Calculated properties

| compound | symmetry | functional | reflectance at 450 nm [%] | reflectance at 550 nm [%] | reflectance at 633 nm [%] | reflectance at 650 nm [%] |
|---|---|---|---|---|---|---|
| MgPt3O8 | R-3m | r2SCAN+rVV10 | 22 | 20 | 16 | 17 |
| PtRhTa | Imm2, No. 44 | DFT-r2SCAN | 54 | 51 | 52 | 52 |
| GaZn2Ag4 | Cmmm, No. 65 | DFT-r2SCAN | 66 | 63 | 62 | 64 |
| AlCu2Sr2 | C2/c, No. 15 | DFT-r2SCAN | 61 | 67 | 68 | 67 |
| AlMg15 | P-6m2, No. 187 | DFT-r2SCAN | 91 | 91 | 90 | 91 |
| AlGa4Pd | I4/mcm, No. 140 | DFT-r2SCAN | 74 | 71 | 70 | 69 |
| Nb2Ti2C3 | C2/m, No. 12 | DFT-r2SCAN | 46 | 47 | 51 | 52 |
| CoMgB4 | Pbam, No. 55 | DFT-r2SCAN | 41 | 42 | 44 | 44 |